Computed values

DFT-r2SCAN predicts that Ba2CeO6Y in P21/c has a site-projected magnetic moment of Ce of 0.05 μ_B.
r2SCAN+U gives CoLiO9P3 in P212121 a site-projected magnetic moment of Co of 2.65 μ_B.
DFT-r2SCAN predicts that La2Rh3IrSb4 in P-4m2 has a site-projected magnetic moment of Ir of 0.31 μ_B.
DFT-r2SCAN gives RhPd5 in Cmmm a site-projected magnetic moment of Rh of 1.34 μ_B.